DFT results

Compound, Symmetry, Case, Theory, Remark, Result
CaZnTa2N2O4, I-42m, -, r2SCAN meta-GGA, -, ρ 7.928 g cm⁻³; average distance from each atom to its closest neighbor 2.086 Å; length of lattice vector a 5.382 Å; c-axis lattice parameter 8.090 Å; average distance d_avg from Ca to the 8 nearest atoms 2.582 Å; average distance d_avg from Zn to the 8 nearest atoms 2.504 Å
MgVO3, "Cmcm, #63", +0.8% biaxial strain parallel to (100), PET-OMat-S (machine-learned potential), -, lowest zone-center optical phonon frequency (negative if imaginary) 97.80 cm^-1
PbIrF6, "R-3, #148", -, LDA+SOC, doubtful: the gap is so narrow that the bands may be crossed or inverted, computed band gap 0.10 eV
NaY2AgSe4, "P2/m, #10", -3% axial strain in the [010] direction, HSE06 hybrid DFT, -, computed minimum direct band gap 2.592 eV; strain energy 6.035 meV atom⁻¹; applied uniaxial stress (σ > 0 for tension) -2.605 GPa